{"formula": "Ga1 Ge1 Sr1 Zn2", "sg": "Imm2, #44", "xc": "DFT-r2SCAN", "resistivity–mean free path product along the worst axis [×10⁻¹⁶ Ω m²]": 52.4}
{"formula": "Co3 Pt2", "sg": "Fdd2, #43", "xc": "DFT-r2SCAN", "resistivity–mean free path product along the worst axis [×10⁻¹⁶ Ω m²]": 18.0, "current spin polarization [%]": 86}
{"formula": "Hf4 Mn1 Pd15", "sg": "P4/mmm, #123", "xc": "DFT-r2SCAN", "resistivity–mean free path product along the worst axis [×10⁻¹⁶ Ω m²]": 50.1, "current spin polarization [%]": 11}
{"formula": "ScTiAl6", "sg": "P4/mmm", "xc": "DFT-r2SCAN", "resistivity–mean free path product along the worst axis [×10⁻¹⁶ Ω m²]": 15.8}
{"formula": "Y5PdIn2", "sg": "Pbam", "xc": "DFT-r2SCAN", "resistivity–mean free path product along the worst axis [×10⁻¹⁶ Ω m²]": 49.0}
{"formula": "Al2 Au7 Cu3", "sg": "P1̄, #2", "xc": "DFT-r2SCAN", "resistivity–mean free path product along the worst axis [×10⁻¹⁶ Ω m²]": 20.3}
{"formula": "Pd8 Se1 Si2", "sg": "C2/m, #12", "xc": "DFT-r2SCAN", "resistivity–mean free path product along the worst axis [×10⁻¹⁶ Ω m²]": 24.6}
{"formula": "As1 Au2 Ba6", "sg": "Pnnm, #58", "xc": "DFT-r2SCAN", "resistivity–mean free path product along the worst axis [×10⁻¹⁶ Ω m²]": 70.4}